Calculated properties

Q: What does r²SCAN give for GaMn$_{13}$Pd$_{7}$ (I4mm, No. 107)?
A: The net magnetization is 0.00 μ_B/atom.